DFT results

Calculations on yttrium-site niobium (Nb_Y) in M'-YTaO₄ (P2/c) (substituted fraction x = 1/4) with r2SCAN+rVV10 yield a net spin moment of the cell of 2 μB and a largest spin moment on one atom of 1.167 μB.